Simulation summary

We ran GW (G₀W₀@PBE) on InAlP₂ in P4̄m2 ((001)-plane biaxial strain: +2%) (remark: doubtful: the k-mesh, or the interpolation on it, may be too coarse) and found that its theoretical lowest direct bandgap is 1.944 eV. Experiment gives Al0.5In0.5P (alloy, F-43m) a smallest direct gap of 2.61 eV (film, 6e+17 carriers per cm³, p-type cladding layer in laser structure, photoreflectance).
We ran GGA-PBEsol on orthorhombic tridymite (silica) in C222₁ ([010] axis strained uniaxially by +4.5%) and found that its distance from Si to its farthest first-shell neighbor is 1.621 angstrom and its average Poisson strain is -0.863 %.